First-principles data

r2SCAN+rVV10 run on glassy As₂Se₃, reaction As-Se + HCl → As-Cl + H-Se of one molecule with one As-Se bond, at one 2.4 Å bond picked as typical, with the attacked As bonded to 3 Se, and the leaving Se to 1 Se and 1 As at an angle of 97° to the bond, at the transition state (remark: a learned potential made the glass; other bonds change too; the highest of 2 saddles) finished: attacked-As Bader charge = 0.51 e, Bader effective charge of the departing Se atom = 0.05 e, q_Bader(Cl of the molecule) = -0.61 e, Bader effective charge of the H atom that undergoes transfer = -0.02 e